Compound	Symmetry	Method	Result
CrIr4Ru	Amm2	r²SCAN	mean distance from Ir to its 12 nearest neighbours 2.687 Å
Ca2IrRhSi2	P21/m	r²SCAN	mean distance from Ir to its 12 nearest neighbours 2.810 Å
W2RuIr	C2/m	r²SCAN	mean distance from Ir to its 12 nearest neighbours 2.764 Å; mean distance from Ru to its 12 nearest neighbours 2.765 Å
Ti4Co3IrRh4	P2/c	GGA-PBEsol	mean distance from Ir to its 12 nearest neighbours 2.604 Å; mean distance from Co to its 12 nearest neighbours 2.631 Å
RhCo2Ir6	Immm	GGA-PBEsol	mean distance from Ir to its 12 nearest neighbours 2.653 Å
TiIrRh	P2/c	GGA-PBEsol	mean distance from Ir to its 12 nearest neighbours 2.716 Å